Computed values

Q: What does HSE06 on r2SCAN geometries give for an O atom (bonded to 1 In, 1 Ga and 2 Zn; 2.96 Å from the defect) at an O vacancy holding one H (charge +1; as H on metal; the missing O was bonded to 2 In, 1 Ga and 1 Zn; nearest metals Ga at 1.6 Å, Zn at 2.0 Å, In at 2.2 Å, In at 2.6 Å and Zn at 3.3 Å) in a-InGaZnO4 (cooling rate 3 K/ps) (remark: such values missed their lab check; a learned potential made the glass)?
A: The C_Q (e²qQ/h) of ¹⁷O is 2.16 MHz.